PBEsol on HSE06 geometries gives Ru on Al's site in wurtzite AlN in P63mc (charge 0, spin 1/2, about C1 symmetry, nucleus: Al with 4 N at 1.88 to 1.90 Å, 3.13 Å from the atom with the most spin) a ²⁷Al nuclear quadrupole coupling constant (NQCC) of -1.76 MHz and a spin density integrated over the atom's Voronoi cell of 0.004 electrons.